When Pb3CdSn2Te6 in Amm2 is calculated with rSCAN, the density of states within about 0.4 eV of the Fermi energy is 0.105 states/eV per atom.
We ran HSE06+D3 on S2Te in #166 (under uniaxial strain of +3.6% in the [11-20] direction, other dimensions fixed) and found that its nearest-neighbor distance averaged over all atoms is 2.658 Å, its shortest S–neighbor distance in the first coordination shell is 2.658 Å and its longest S bond length in the first coordination shell is 2.675 Å.
We ran GGA-PBEsol on Te4VW in #187 and found that its largest single-site spin moment (m_max) is 1.269 μ_B.
When OsRh2Ta in #123 is calculated with PBEsol+DMFT, the largest long-lived d-shell local moment in the paramagnetic state is 0.045 μ_B, the largest instantaneous d-electron local moment is 1.266 μ_B and the mass enhancement factor is 1.049.
When AsO6PbPt in #149 is calculated with HSE03, the density of states within about 0.2 eV of the Fermi energy is 0.335 states/eV per atom, the Hill-averaged shear modulus GH is 65.37 GPa, the aggregate Young's modulus Y (VRH) is 168.0 GPa, the second-order elastic constant C11 is 295.3 GPa, the second-order elastic constant C12 is 136.6 GPa and the second-order elastic constant C13 is 75.75 GPa.
When Mg3Te5Zn2 in #119 (uniaxially strained by +2.25% along [001]) is calculated with mBEEF, the calculated minimum direct energy gap is 2.293 eV.
When PdTa5 in #123 is calculated with PET-OMat-S (machine-learned potential), the ΔHf is -0.09 eV/atom.
We ran GW (G0W0 from HSE06) on Al2GeO6Zn in #146 and found that its calculated energy band gap is 6.77 eV.